Calculated properties

crystal  space group  theory  result
CaPtAl3  Pnma  r²SCAN  L* value 77; CIE a* 0.00; CIELAB b* 4; chroma C* 4
Cs2MgGeO4  Pc  r²SCAN shifted to the HSE06 gap  E_onset (direct absorption, α = 1/μm) 6.09 eV; calculated E_onset − Eg 0.66 eV; E_onset (direct absorption, α = 10/μm) 6.75 eV; α at 589 nm (direct transitions only) 0.00 per μm; theoretical maximum power conversion efficiency of a 0.5 μm thick solar cell from direct absorption 0.0 %
LuCoGa5  P4/mmm  r²SCAN  ΔHf -0.43 eV per atom
Mg6IrBi2  Immm  r²SCAN+rVV10  interband ε2 at 3 eV 15; interband ε2 at 5 eV 6.4
Ir2HfAl  P4/mmm  r²SCAN  electron occupation of the 5d subshell per iridium atom 8.0; band center ε_5d − EF of occupied Ir states -3.30 eV; electron occupation of the 5d subshell per hafnium atom 2.9; band center ε_5d − EF of occupied Hf states -3.26 eV; electron occupation of the 3p subshell per aluminum atom 2.2; band center ε_3p − EF of occupied Al states -4.68 eV
CsBa2NpO5  Immm  r²SCAN  ΔHf -2.96 eV per atom
C8H8BiCl3N4  P-1  r²SCAN+rVV10  ratio of bulk to shear moduli (K/G) 2.53; longitudinal sound velocity 3.03 km s⁻¹; shear-wave speed cs 1.54 km s⁻¹; mean acoustic wave velocity 1.73 km s⁻¹; ΘD 220 K; κph,min 0.62 W/m-K
C7H10N2O2  P-1  r²SCAN+rVV10  CB effective mass me* at 13° from the a* direction 10 m0; me* (19° from [1−1−1]) 28 m0; me* (10° from [01−1]) 47 m0